Computed values

We ran r²SCAN on hexagonal Pd6Sn2Ge (P-62m, no. 189) and found that its K0 is 151 GPa.
We ran r²SCAN on tetragonal Th2Sc (I4/mmm, no. 139) and found that its crystal density is 9.40 g/cm^3, its cohesive energy Ec is 5.25 eV/atom and its total density of states (TDOS) at EF is 1.193 per eV per atom.
When trigonal BaFe2GeSe6 (P32, no. 145) is calculated with r²SCAN, the largest atomic magnetic moment is 3.42 μB, the magnetisation μ0M is 0.00 T and the energy of the lowest non-ferromagnetic order relative to the ferromagnetic state is -415 meV per magnetic atom.
We ran r2SCAN+DMFT at 600 K on monoclinic ZrNbO4 (C2/c, no. 15) and found that its magnetic-ion contribution to the states at the poorer edge of the DMFT gap (0 if there is no gap or a wide band sets it) is 71 %.
When trigonal Ti7Te8 (P3m1, no. 156) (double counting: fixed, bands: r2scan, kelvin: 600) is calculated with r2SCAN+DMFT at 600 K with a fixed double counting, paramagnetic, the DMFT-calculated electronic gap of the paramagnet is 0.0 eV, the max. long-lived local moment mz (DMFT, PM phase) is 0.70 μB and the largest single-axis instantaneous local moment from dynamical mean-field theory is 1.71 μB.
We ran r²SCAN on orthorhombic Mn2Fe3 (Cmme, no. 67) (remark: the magnetic order is undecided) and found that its largest atomic magnetic moment is 3.50 μB, its magnetisation μ0M is 0.00 T, its absolute DOS spin polarization at EF is 0.00 % and its energy of the lowest non-ferromagnetic order relative to the ferromagnetic state is -52 meV per magnetic atom.
When TaFe2As3 (Pmn21) is calculated with r2SCAN+rVV10, the cell volume per atom is 15.0 Å^3/atom.
When rhombohedral Sc2CS (R-3m, no. 166) is calculated with r2SCAN+rVV10, the net magnetization is 0.00 Bohr magnetons per atom.
We ran r²SCAN on V2ZnSn2 (Amm2) and found that its crystal density is 6.93 g/cm^3, its decomposition energy ΔEd (compound minus competing phases) is 196 meV/atom, its cohesive energy Ec is 3.38 eV/atom and its total density of states (TDOS) at EF is 0.12 per eV per atom.
When triclinic Li2C2O4·8H2O (P-1, no. 2) is calculated with r2SCAN+rVV10, the decomposition energy ΔEd (compound minus competing phases) is 39 meV/atom.
We ran r2SCAN+U on monoclinic copper monoxide (CuO) (C2/c, no. 15) and found that its calculated energy band gap is 1.18 eV.
We ran diffusion Monte Carlo on cohesion (with LDA's fixed nodes) on trigonal MgIBr (P3m1, no. 156) and found that its atomisation energy per atom calculated with diffusion QMC is 2.92 eV/atom.
We ran PBEsol on Z phase (CrNbN) and found that its crystal density is 8.07 g/cm^3, its decomposition energy ΔEd (compound minus competing phases) is -8 meV/atom and its total density of states (TDOS) at EF is 0.38 per eV per atom.
We ran r2SCAN+rVV10 on FeCoRhSbAs4 (Cc) and found that its formation energy from the elements is -0.18 eV/atom.
We ran r2SCAN+U+rVV10 on orthorhombic CrSn2O6 (P21212, no. 18) and found that its formation energy from the elements is -1.99 eV/atom.
When cubic baria (BaO) (I-43d, no. 220) is calculated with r²SCAN, the cell volume per atom is 24.8 Å^3/atom.
When the (01-1) surface of SrO2 (P1) is calculated with r²SCAN (remark: may be polar), the surface energy γ is 0.50 J/m².
We ran r²SCAN on monoclinic GaHf2O4 (P21/c, no. 14) and found that its crystal density is 9.14 g/cm^3, its decomposition energy ΔEd (compound minus competing phases) is 107 meV/atom, its cohesive energy Ec is 7.00 eV/atom and its total density of states (TDOS) at EF is 0.04 per eV per atom.
We ran r²SCAN on monoclinic Ba2NiGe2P5 (C2/m, no. 12) and found that its crystal density is 4.57 g/cm^3, its cohesive energy Ec is 3.92 eV/atom and its total density of states (TDOS) at EF is 0.254 per eV per atom.
We ran r²SCAN on orthorhombic Th2BeSi3 (Fmmm, no. 69) and found that its calculated energy band gap is 0.00 eV.
We ran r²SCAN on AuInHfO5 (R3m) and found that its crystal density is 9.51 g/cm^3, its decomposition energy ΔEd (compound minus competing phases) is 329 meV/atom, its cohesive energy Ec is 5.03 eV/atom and its total density of states (TDOS) at EF is 0.31 per eV per atom.
We ran r²SCAN on monoclinic Ba3Sn3N4 (C2/m, no. 12) and found that its formation energy from the elements is -0.47 eV/atom.
When orthorhombic BaYAgTe3 (Cmcm, no. 63) is calculated with r2SCAN+rVV10, the K0 is 41 GPa.
When orthorhombic BaGe2NbN5 (Pna21, no. 33) is calculated with r²SCAN, the formation energy from the elements is -0.70 eV/atom.
We ran r²SCAN on cubic Y2CuTe4 (Fd-3m, no. 227) and found that its crystal density is 5.53 g/cm^3, its decomposition energy ΔEd (compound minus competing phases) is 89 meV/atom, its cohesive energy Ec is 4.18 eV/atom and its total density of states (TDOS) at EF is 0.40 per eV per atom.
When orthorhombic ZnSn2Sb2 (Imma, no. 74) is calculated with r2SCAN+rVV10, the formation energy from the elements is -0.04 eV/atom.
We ran r²SCAN on BiFeO4 (I41md) and found that its cell volume per atom is 12.1 Å^3/atom.
We ran PBEsol+DMFT at 600 K with a fixed double counting, paramagnetic on triclinic Li7V5S12 (P-1, no. 2) (double counting: fixed, bands: pbesol, kelvin: 600) and found that its DMFT-calculated electronic gap of the paramagnet is 0.0 eV, its DFT+DMFT mass enhancement factor is 2.87, its electronic specific heat coefficient γ per formula unit from dynamical mean-field theory is 132.3 mJ/(mol K²), its max. long-lived local moment mz (DMFT, PM phase) is 1.96 μB and its largest single-axis instantaneous local moment from dynamical mean-field theory is 2.40 μB.
When tetragonal Ni2PtO4 (P4122, no. 91) is calculated with r2SCAN+U, the formation energy from the elements is -0.98 eV/atom.
We ran r2SCAN+rVV10 on triclinic Pd2Ir2S5 (P1, no. 1) (remark: the magnetic order is undecided) and found that its largest atomic magnetic moment is 0.33 μB, its magnetisation μ0M is 0.00 T, its absolute DOS spin polarization at EF is 6 % and its energy of the lowest non-ferromagnetic order relative to the ferromagnetic state is -4 meV per magnetic atom.
We ran r²SCAN on Zr2TiO6 (P-31m) and found that its net magnetization is 0.00 Bohr magnetons per atom.
We ran r²SCAN on BaCaNi3Ge2 (Pmma) and found that its formation energy from the elements is -0.45 eV/atom.